Computed values

Task: estimate the r²SCAN result for a freestanding 1.78-nm-thick (111)-oriented thin film of Ir (Fm-3m, no. 225) (8 monolayers, 300 K, transport along [10-1]) (remark: not checked against measurements).
Answer: ballistic conductance per width (Fermi level shifted by -0.2 eV) 42.1 G₀/nm, ballistic conductance per width (Fermi level shifted by -0.1 eV) 41.1 G₀/nm, ballistic conductance per width (Fermi level shifted by +0.1 eV) 39.0 G₀/nm and ballistic conductance per width (Fermi level shifted by +0.2 eV) 38.0 G₀/nm

Task: estimate the r²SCAN on rescaled PBEsol geometries result for a freestanding 1.8-nm-thick (110)-oriented thin film of Pt (Fm-3m, no. 225) (13 monolayers, 300 K, transport along [1-10]) (remark: not checked against measurements).
Answer: ballistic conductance per width (Fermi level shifted by -0.2 eV) 41.7 G₀/nm, ballistic conductance per width (Fermi level shifted by -0.1 eV) 44.3 G₀/nm, ballistic conductance per width (Fermi level shifted by +0.1 eV) 36.7 G₀/nm and ballistic conductance per width (Fermi level shifted by +0.2 eV) 31.8 G₀/nm

Task: estimate the PBEsol on rescaled r²SCAN geometries result for a freestanding 1.22-nm-thick (11-20)-oriented thin film of Ru (P6_3/mmc, no. 194) (9 monolayers, 300 K, transport along [0001]) (remark: not checked against measurements; functionals differ widely on its moments).
Answer: ballistic conductance per width (Fermi level shifted by -0.2 eV) 18.9 G₀/nm, ballistic conductance per width (Fermi level shifted by -0.1 eV) 17.9 G₀/nm, ballistic conductance per width (Fermi level shifted by +0.1 eV) 18.9 G₀/nm and ballistic conductance per width (Fermi level shifted by +0.2 eV) 19.7 G₀/nm

Task: estimate the PBEsol on rescaled r²SCAN geometries result for a freestanding 0.23-nm-thick (100)-oriented thin film of ZrN (Fm-3m, no. 225) (thickness 1 ML, temperature 300 K, current direction [001]) (remark: not checked against measurements; a slightly lower magnetic state may exist).
Answer: ballistic conductance per width (Fermi level shifted by -0.2 eV) 3.43 G₀/nm, ballistic conductance per width (Fermi level shifted by -0.1 eV) 4.04 G₀/nm, ballistic conductance per width (Fermi level shifted by +0.1 eV) 4.96 G₀/nm and ballistic conductance per width (Fermi level shifted by +0.2 eV) 5.36 G₀/nm

Q: What does RPBE on rescaled r²SCAN geometries give for a freestanding 1.09-nm-thick (112)-oriented thin film of TaP (I4_1md, no. 109) (Ta-terminated upper face, dissimilar lower face, 10 atomic layers, I ∥ [11-1] at 300 K) (remark: not checked against measurements; functionals differ widely on its moments)?
A: The ballistic conductance per width is 2.39 G₀/nm, the ballistic conductance per cross-sectional area is 0.169 ×10¹⁵ S/m², the ratio to the bulk's ballistic conductance per area is 5.47, the ratio to the bulk's conductivity (at the same constant relaxation time) is 2.54 and the share of the ballistic conductance in the majority spin channel is 48 %.

Q: What does PBEsol on rescaled r²SCAN geometries give for a freestanding 0.64-nm-thick (001)-oriented thin film of TiSi2 (Fddd, no. 70) (a shortest and c longest, 3 atomic planes, 5.1 ordered O adatoms per nm² on the top side, I ∥ [100] at 300 K) (remark: not checked against measurements)?
A: The ballistic conductance per width is 2.79 G₀/nm, the ballistic conductance per cross-sectional area is 0.339 ×10¹⁵ S/m², the ratio to the bulk's ballistic conductance per area is 0.504, the ratio to the bulk's conductivity (at the same constant relaxation time) is 0.224 and the ratio to the clean film's ballistic conductance (along the same crystal direction) is 0.545.

Task: estimate the RPBE on rescaled PBEsol geometries result for a freestanding 0.79-nm-thick (0001)-oriented thin film of Co (P6_3/mmc, no. 194) (4 monolayers, 300 K, transport along [1-100]) (remark: not checked against measurements; a lower magnetic state may have been missed).
Answer: ballistic conductance per width 11.2 G₀/nm, ballistic conductance per cross-sectional area 1.07 ×10¹⁵ S/m², ratio to the bulk's ballistic conductance per area 1.03, ratio to the bulk's conductivity (at the same constant relaxation time) 1.27 and share of the ballistic conductance in the majority spin channel 47 %

Q: What does PBEsol on rescaled r²SCAN geometries give for a freestanding 1.89-nm-thick (111)-oriented thin film of Al3Sc (Pm-3m, no. 221) (8 layers of atoms, upper face decorated with ordered oxygen adatoms (3.5 nm⁻²), J ∥ [10-1], T = 300 K) (remark: not checked against measurements)?
A: The ballistic conductance per width (Fermi level shifted by -0.2 eV) is 9.95 G₀/nm, the ballistic conductance per width (Fermi level shifted by -0.1 eV) is 8.41 G₀/nm, the ballistic conductance per width (Fermi level shifted by +0.1 eV) is 7.97 G₀/nm and the ballistic conductance per width (Fermi level shifted by +0.2 eV) is 9.16 G₀/nm.

Q: What does r²SCAN give for a free-standing 1.24 nm thick (111) film of Cu (Fm-3m) (6 atomic layers, with 9 H atoms/nm² adsorbed in an ordered layer on the top face, 300 K, current along [10-1]) (remark: not checked against measurements)?
A: The ballistic conductance per width is 13.4 G₀/nm, the ballistic conductance per cross-sectional area is 0.836 ×10¹⁵ S/m², the ratio to the bulk's ballistic conductance per area is 0.712, the ratio to the bulk's conductivity (at the same constant relaxation time) is 0.501 and the ratio to the clean film's ballistic conductance (along the same crystal direction) is 0.693.

Q: What does RPBE on rescaled r²SCAN geometries give for a freestanding 1.86-nm-thick (100)-oriented thin film of NiAl (Pm-3m, no. 221) (13-atomic-layer slab, Al termination on both surfaces, 300 K, current ∥ [010]) (remark: not checked against measurements)?
A: The ballistic conductance per width (Fermi level shifted by -0.2 eV) is 23.8 G₀/nm, the ballistic conductance per width (Fermi level shifted by -0.1 eV) is 23.0 G₀/nm, the ballistic conductance per width (Fermi level shifted by +0.1 eV) is 24.4 G₀/nm and the ballistic conductance per width (Fermi level shifted by +0.2 eV) is 24.1 G₀/nm.

Q: What does RPBE on rescaled r²SCAN geometries give for a freestanding 0.59-nm-thick (101)-oriented thin film of MoSi2 (I4/mmm, no. 139) (6 atomic layers, Si termination top and bottom, bulk-truncated d_12(Si–Mo) = 0.99 Å, ordered H adatoms (7.4 nm⁻²) on the top face only, 300 K, I ∥ [010]) (remark: not checked against measurements)?
A: The ballistic conductance per width is 3.14 G₀/nm, the ballistic conductance per cross-sectional area is 0.406 ×10¹⁵ S/m², the ratio to the bulk's ballistic conductance per area is 3.64, the ratio to the bulk's conductivity (at the same constant relaxation time) is 2.46 and the ratio to the clean film's ballistic conductance (along the same crystal direction) is 0.634.

Q: What does PBEsol + non-self-consistent spin-orbit coupling on rescaled r²SCAN geometries give for a freestanding 0.51-nm-thick (10-10)-oriented thin film of TaN (P-6m2, no. 187) (Ta-terminated upper face, dissimilar lower face, 4 atomic layers, I ∥ [0001] at 300 K) (remark: not checked against measurements; a lower magnetic state may have been missed)?
A: The ballistic conductance per width (Fermi level shifted by -0.2 eV) is 6.67 G₀/nm, the ballistic conductance per width (Fermi level shifted by -0.1 eV) is 5.40 G₀/nm, the ballistic conductance per width (Fermi level shifted by +0.1 eV) is 4.22 G₀/nm and the ballistic conductance per width (Fermi level shifted by +0.2 eV) is 4.45 G₀/nm.

Q: What does PBEsol + non-self-consistent spin-orbit coupling on rescaled r²SCAN geometries give for a free-standing 0.7 nm thick (110) film of Ta (Im-3m) (3 atomic layers, with 6.5 Cl atoms/nm² adsorbed in an ordered layer on the top face, 300 K, current along [1-1-1]) (remark: not checked against measurements)?
A: The ballistic conductance per width (Fermi level shifted by -0.2 eV) is 9.25 G₀/nm, the ballistic conductance per width (Fermi level shifted by -0.1 eV) is 8.86 G₀/nm, the ballistic conductance per width (Fermi level shifted by +0.1 eV) is 8.86 G₀/nm and the ballistic conductance per width (Fermi level shifted by +0.2 eV) is 9.20 G₀/nm.

Task: estimate the PBEsol on rescaled r²SCAN geometries result for a freestanding 1.77-nm-thick (100)-oriented thin film of CoSi2 (Fm-3m, no. 225) (13-atomic-layer slab, Si termination on both surfaces, 300 K, current ∥ [011]) (remark: not checked against measurements).
Answer: ballistic conductance per width (Fermi level shifted by -0.2 eV) 19.3 G₀/nm, ballistic conductance per width (Fermi level shifted by -0.1 eV) 19.7 G₀/nm, ballistic conductance per width (Fermi level shifted by +0.1 eV) 18.2 G₀/nm and ballistic conductance per width (Fermi level shifted by +0.2 eV) 17.0 G₀/nm

Q: What does PBEsol on rescaled r²SCAN geometries give for a freestanding 1.48-nm-thick (110)-oriented thin film of IrAl (Pm-3m, no. 221) (7 monolayers, 300 K, transport along [1-10]) (remark: not checked against measurements)?
A: The ballistic conductance per width is 6.80 G₀/nm, the ballistic conductance per cross-sectional area is 0.356 ×10¹⁵ S/m², the ratio to the bulk's ballistic conductance per area is 1.11 and the ratio to the bulk's conductivity (at the same constant relaxation time) is 1.01.

Q: What does RPBE on rescaled r²SCAN geometries give for a freestanding 0.66-nm-thick (100)-oriented thin film of Nb (Im-3m, no. 229) (4 monolayers, 300 K, transport along [011]) (remark: not checked against measurements; functionals differ widely on its moments)?
A: The ballistic conductance per width is 9.19 G₀/nm, the ballistic conductance per cross-sectional area is 1.07 ×10¹⁵ S/m², the ratio to the bulk's ballistic conductance per area is 0.581, the ratio to the bulk's conductivity (at the same constant relaxation time) is 0.371 and the share of the ballistic conductance in the majority spin channel is 55 %.

Task: estimate the RPBE on rescaled r²SCAN geometries result for a free-standing 0.16 nm thick (100) film of Mo (Im-3m) (1 atomic layer, 300 K, current along [011]) (remark: not checked against measurements; the relaxation wasn't fully converged).
Answer: ballistic conductance per width (Fermi level shifted by -0.2 eV) 4.82 G₀/nm, ballistic conductance per width (Fermi level shifted by -0.1 eV) 4.22 G₀/nm, ballistic conductance per width (Fermi level shifted by +0.1 eV) 3.64 G₀/nm and ballistic conductance per width (Fermi level shifted by +0.2 eV) 4.16 G₀/nm

Q: What does RPBE on rescaled r²SCAN geometries give for a freestanding 2.95-nm-thick (110)-oriented thin film of RuAl (Pm-3m, no. 221) (14 layers of atoms, upper face decorated with ordered fluorine adatoms (7.9 nm⁻²), J ∥ [1-10], T = 300 K) (remark: not checked against measurements; functionals differ widely on its moments)?
A: The ballistic conductance per width is 31.8 G₀/nm, the ballistic conductance per cross-sectional area is 0.824 ×10¹⁵ S/m², the ratio to the bulk's ballistic conductance per area is 0.621, the ratio to the bulk's conductivity (at the same constant relaxation time) is 0.481 and the ratio to the clean film's ballistic conductance (along the same crystal direction) is 0.905.

Task: estimate the RPBE on rescaled r²SCAN geometries result for a freestanding 0.56-nm-thick (10-10)-oriented thin film of Pd2Si (P-62m, no. 189) (7-atomic-layer slab, both surfaces Pd-terminated, unrelaxed spacing of 0.34 Å to the subsurface Si layer, T = 300 K, transport along [1-210]) (remark: not checked against measurements).
Answer: ballistic conductance per width (Fermi level shifted by -0.2 eV) 3.35 G₀/nm, ballistic conductance per width (Fermi level shifted by -0.1 eV) 2.88 G₀/nm, ballistic conductance per width (Fermi level shifted by +0.1 eV) 1.98 G₀/nm and ballistic conductance per width (Fermi level shifted by +0.2 eV) 2.14 G₀/nm

Task: estimate the PBEsol + non-self-consistent spin-orbit coupling on rescaled r²SCAN geometries result for a freestanding 1.1-nm-thick (100)-oriented thin film of CoSi (P2_13, no. 198) (20 atomic planes, top and bottom Co/Si-terminated and truncated 0.87 Å above the next Co/Si plane, ordered F adatoms on the top face at a coverage of 5.2 nm⁻², 300 K, in-plane transport along the less conducting <100> axis) (remark: not checked against measurements; functionals differ widely on its moments).
Answer: ballistic conductance per width (Fermi level shifted by -0.2 eV) 3.60 G₀/nm, ballistic conductance per width (Fermi level shifted by -0.1 eV) 3.41 G₀/nm, ballistic conductance per width (Fermi level shifted by +0.1 eV) 3.75 G₀/nm and ballistic conductance per width (Fermi level shifted by +0.2 eV) 2.99 G₀/nm

Task: estimate the PBEsol on rescaled r²SCAN geometries result for a freestanding 0.42-nm-thick (110)-oriented thin film of TiAl (P4/mmm, no. 123) (indices of the four-atom cell, 3 atomic layers, both faces Al-terminated, 300 K, current along [001]) (remark: not checked against measurements).
Answer: ballistic conductance per width 3.63 G₀/nm, ballistic conductance per cross-sectional area 0.670 ×10¹⁵ S/m², ratio to the bulk's ballistic conductance per area 0.903 and ratio to the bulk's conductivity (at the same constant relaxation time) 0.848

Q: What does RPBE on rescaled r²SCAN geometries give for a freestanding 0.19-nm-thick (100)-oriented thin film of Rh (Fm-3m, no. 225) (thickness 1 ML, temperature 300 K, current direction [011]) (remark: not checked against measurements)?
A: The ballistic conductance per width is 6.35 G₀/nm, the ballistic conductance per cross-sectional area is 2.56 ×10¹⁵ S/m², the ratio to the bulk's ballistic conductance per area is 1.13, the ratio to the bulk's conductivity (at the same constant relaxation time) is 1.14 and the share of the ballistic conductance in the majority spin channel is 33 %.

Q: What does PBEsol on rescaled r²SCAN geometries give for a freestanding 0.8-nm-thick (0001)-oriented thin film of MoP (P-6m2, no. 187) (5 atomic layers, Mo-terminated on both sides, ordered H adlayer of 5.5 atoms/nm² on the top surface, T = 300 K, transport along [1-100]) (remark: not checked against measurements; functionals differ widely on its moments)?
A: The ballistic conductance per width is 8.82 G₀/nm, the ballistic conductance per cross-sectional area is 0.865 ×10¹⁵ S/m², the ratio to the bulk's ballistic conductance per area is 1.40, the ratio to the bulk's conductivity (at the same constant relaxation time) is 0.559 and the ratio to the clean film's ballistic conductance (along the same crystal direction) is 0.827.

Q: What does RPBE on rescaled r²SCAN geometries give for a freestanding 0.73-nm-thick (110)-oriented thin film of Ag (Fm-3m, no. 225) (5 monolayers, 300 K, transport along [1-10]) (remark: not checked against measurements)?
A: The ballistic conductance per width (Fermi level shifted by -0.2 eV) is 8.32 G₀/nm, the ballistic conductance per width (Fermi level shifted by -0.1 eV) is 8.48 G₀/nm, the ballistic conductance per width (Fermi level shifted by +0.1 eV) is 8.74 G₀/nm and the ballistic conductance per width (Fermi level shifted by +0.2 eV) is 8.90 G₀/nm.